Calculated properties

According to rev-vdW-DF2, an adsorbed oxygen atom on an iridium (111) surface already carrying 1.2 cyclopentadienyl ligands per square nanometer (1.61 nm² cell) has a shortest bond from adsorbate O to surface Ir of 2.05 Å.